DFT results

HSE predicts that the neutral Ga<sub>Pt</sub> defect in Ga6 Pt1 Sr1 [P4/mmm] (32 atoms/cell) (remark: doubtful) has a density of states within about 0.4 eV of the Fermi level of 0.217 states/eV per atom.